{"compound": "cubic perovskite RbPaO3(110)", "system": "slab: large", "method": "PET-MAD, on a structure that it relaxed and DFT didn't", "E_ads(CO) from MLIP relaxation [eV]": -0.49}